crystal, symmetry, case, theory, remark, result
bromellite (BeO), -, "Cr replacing Be (Cr_Be), q = -1, S = 5/2, without phonon–carrier scattering, n_def = 1×10²⁰ cm⁻³", r2SCAN + T-matrix and Boltzmann transport, this method missed its lab check on dopants that give free carriers; leaves out scattering by the defect's spin or reorientation, mean phonon-defect scattering rate at 3 THz (mass perturbation only) 1.6 ns⁻¹; mean phonon-defect scattering rate at 4 THz (mass perturbation only) 7.4 ns⁻¹; mean phonon-defect scattering rate at 6 THz (mass perturbation only) 150 ns⁻¹; mean phonon-defect scattering rate at 8 THz (mass perturbation only) 170 ns⁻¹; mean phonon-defect scattering rate at 12 THz (mass perturbation only) 53 ns⁻¹; mean phonon-defect scattering rate at 16 THz (mass perturbation only) 69 ns⁻¹
α-Ga₂O₃, -, "Sn replacing Ga (Sn_Ga), [defect] = 1×10²⁰ cm⁻³, q = +1, ignoring scattering from mobile carriers", PBEsol (partly with r2SCAN force constants) + T-matrix and Boltzmann transport, the same calculation in r2SCAN missed its lab check on dopants that give free carriers, mean phonon-defect scattering rate at 1.5 THz (mass perturbation only) 0.17 ns⁻¹; mean phonon-defect scattering rate at 2 THz (mass perturbation only) 0.69 ns⁻¹; mean phonon-defect scattering rate at 3 THz (mass perturbation only) 10 ns⁻¹; mean phonon-defect scattering rate at 4 THz (mass perturbation only) 29 ns⁻¹; mean phonon-defect scattering rate at 6 THz (mass perturbation only) 22 ns⁻¹; mean phonon-defect scattering rate at 8 THz (mass perturbation only) 20 ns⁻¹
monoclinic ZrO2, P21/c, "H on O's site, threefold O site, charge +1, no free-carrier scattering, 1e20 defects/cm³", PBEsol (partly with r2SCAN force constants) + T-matrix and Boltzmann transport, the same calculation in r2SCAN missed its lab check on dopants that give free carriers; the host's anharmonic force constants fit less well than usual, mean phonon-defect scattering rate at 1.5 THz (mass perturbation only) 0.016 ns⁻¹; mean phonon-defect scattering rate at 2 THz (mass perturbation only) 0.051 ns⁻¹; mean phonon-defect scattering rate at 3 THz (mass perturbation only) 0.30 ns⁻¹; mean phonon-defect scattering rate at 4 THz (mass perturbation only) 3.6 ns⁻¹; mean phonon-defect scattering rate at 6 THz (mass perturbation only) 11 ns⁻¹; mean phonon-defect scattering rate at 8 THz (mass perturbation only) 25 ns⁻¹
alpha-Al₂O₃, -, "Se replacing O (Se_O), defect conc. 1E20/cm³, charge 0", r2SCAN + T-matrix and Boltzmann transport, this method missed its lab check, mean phonon-defect scattering rate at 2 THz (mass perturbation only) 0.45 ns⁻¹; mean phonon-defect scattering rate at 3 THz (mass perturbation only) 3.2 ns⁻¹; mean phonon-defect scattering rate at 4 THz (mass perturbation only) 18 ns⁻¹; mean phonon-defect scattering rate at 6 THz (mass perturbation only) 140 ns⁻¹; mean phonon-defect scattering rate at 8 THz (mass perturbation only) 71 ns⁻¹; mean phonon-defect scattering rate at 12 THz (mass perturbation only) 30 ns⁻¹
4H-SiC, -, "Fe replacing C (Fe_C), 4H phase, quasicubic C site, charge-neutral, Fe displaced into an interstitial–vacancy-like configuration, defect density 1e20 cm⁻³", HSE06 (partly with r2SCAN force constants) + T-matrix and Boltzmann transport, "the same calculation in r2SCAN missed its lab check; from a small supercell, whose images affect the defect strongly", mean phonon-defect scattering rate at 2 THz (mass perturbation only) 0.19 ns⁻¹; mean phonon-defect scattering rate at 3 THz (mass perturbation only) 1.1 ns⁻¹; mean phonon-defect scattering rate at 4 THz (mass perturbation only) 4.7 ns⁻¹; mean phonon-defect scattering rate at 6 THz (mass perturbation only) 61 ns⁻¹; mean phonon-defect scattering rate at 8 THz (mass perturbation only) 120 ns⁻¹; mean phonon-defect scattering rate at 12 THz (mass perturbation only) 49 ns⁻¹
2H-AlN, -, "Cr replacing Al (Cr_Al), q = +1, S = 2/2, without phonon–carrier scattering, n_def = 1×10²⁰ cm⁻³", r2SCAN + T-matrix and Boltzmann transport, this method missed its lab check on dopants that give free carriers; leaves out scattering by the defect's spin or reorientation, mean phonon-defect scattering rate at 2 THz (mass perturbation only) 0.11 ns⁻¹; mean phonon-defect scattering rate at 3 THz (mass perturbation only) 0.63 ns⁻¹; mean phonon-defect scattering rate at 4 THz (mass perturbation only) 2.6 ns⁻¹; mean phonon-defect scattering rate at 6 THz (mass perturbation only) 35 ns⁻¹; mean phonon-defect scattering rate at 8 THz (mass perturbation only) 49 ns⁻¹; mean phonon-defect scattering rate at 12 THz (mass perturbation only) 37 ns⁻¹
α-GaN, -, "Mg replacing Ga (Mg_Ga), [defect] = 1×10²⁰ cm⁻³, q = -1, ignoring scattering from mobile carriers", PBEsol (partly with r2SCAN force constants) + T-matrix and Boltzmann transport, the same calculation in r2SCAN missed its lab check on dopants that give free carriers, mean phonon-defect scattering rate at 1 THz (mass perturbation only) 0.020 ns⁻¹; mean phonon-defect scattering rate at 1.5 THz (mass perturbation only) 0.099 ns⁻¹; mean phonon-defect scattering rate at 2 THz (mass perturbation only) 0.31 ns⁻¹; mean phonon-defect scattering rate at 3 THz (mass perturbation only) 1.5 ns⁻¹; mean phonon-defect scattering rate at 4 THz (mass perturbation only) 5.6 ns⁻¹; mean phonon-defect scattering rate at 6 THz (mass perturbation only) 40 ns⁻¹
c-BN, -, "Ti replacing B (Ti_B), [defect] = 1×10²⁰ cm⁻³, q = +1, ignoring scattering from mobile carriers", r2SCAN + T-matrix and Boltzmann transport, this method missed its lab check on dopants that give free carriers, mean phonon-defect scattering rate at 3 THz (mass perturbation only) 0.22 ns⁻¹; mean phonon-defect scattering rate at 4 THz (mass perturbation only) 0.82 ns⁻¹; mean phonon-defect scattering rate at 6 THz (mass perturbation only) 6.7 ns⁻¹; mean phonon-defect scattering rate at 8 THz (mass perturbation only) 50 ns⁻¹; mean phonon-defect scattering rate at 12 THz (mass perturbation only) 200 ns⁻¹; mean phonon-defect scattering rate at 16 THz (mass perturbation only) 73 ns⁻¹
diamond (C), -, "substitutional Pd dopant (Pd_C), [defect] = 1×10²⁰ cm⁻³, q = +2, ignoring scattering from mobile carriers", r2SCAN + T-matrix and Boltzmann transport, this method missed its lab check on dopants that give free carriers, mean phonon-defect scattering rate at 4 THz (mass perturbation only) 4.5 ns⁻¹; mean phonon-defect scattering rate at 6 THz (mass perturbation only) 64 ns⁻¹; mean phonon-defect scattering rate at 8 THz (mass perturbation only) 860 ns⁻¹; mean phonon-defect scattering rate at 12 THz (mass perturbation only) 120 ns⁻¹; mean phonon-defect scattering rate at 16 THz (mass perturbation only) 62 ns⁻¹; mean phonon-defect scattering rate at 24 THz (mass perturbation only) 76 ns⁻¹
zinc-blende InP, "F-43m, No. 216", "Ru replacing In (Ru_In), [defect] = 1×10²⁰ cm⁻³, q = +1, ignoring scattering from mobile carriers", PBEsol (partly with r2SCAN force constants) + T-matrix and Boltzmann transport, "the same calculation in r2SCAN missed its lab check on dopants that give free carriers; from a small supercell, whose images affect the defect strongly", mean phonon-defect scattering rate at 0.5 THz (mass perturbation only) 0.00087 ns⁻¹; mean phonon-defect scattering rate at 1 THz (mass perturbation only) 0.021 ns⁻¹; mean phonon-defect scattering rate at 1.5 THz (mass perturbation only) 0.28 ns⁻¹; mean phonon-defect scattering rate at 2 THz (mass perturbation only) 1.8 ns⁻¹; mean phonon-defect scattering rate at 3 THz (mass perturbation only) 0.33 ns⁻¹
zinc-blende GaP, "F-43m, No. 216", "Ta replacing Ga (Ta_Ga), neutral charge state, spin moment 2 μ_B, defect density 1×10²⁰ cm⁻³", r2SCAN + T-matrix and Boltzmann transport, this method missed its lab check; leaves out scattering by the defect's spin or reorientation, mean phonon-defect scattering rate at 0.5 THz (mass perturbation only) 0.025 ns⁻¹; mean phonon-defect scattering rate at 1 THz (mass perturbation only) 0.56 ns⁻¹; mean phonon-defect scattering rate at 1.5 THz (mass perturbation only) 6.0 ns⁻¹; mean phonon-defect scattering rate at 2 THz (mass perturbation only) 85 ns⁻¹; mean phonon-defect scattering rate at 3 THz (mass perturbation only) 41 ns⁻¹
zinc-blende GeSi, F-43m, "Pb on Ge's site, ordered model, neutral, 1e20 defects/cm³", r2SCAN + T-matrix and Boltzmann transport, "this method missed its lab check; the real, disordered material conducts heat much less well", mean phonon-defect scattering rate at 0.5 THz (mass perturbation only) 0.036 ns⁻¹; mean phonon-defect scattering rate at 1 THz (mass perturbation only) 0.77 ns⁻¹; mean phonon-defect scattering rate at 1.5 THz (mass perturbation only) 7.9 ns⁻¹; mean phonon-defect scattering rate at 2 THz (mass perturbation only) 110 ns⁻¹; mean phonon-defect scattering rate at 3 THz (mass perturbation only) 56 ns⁻¹; mean phonon-defect scattering rate at 4 THz (mass perturbation only) 39 ns⁻¹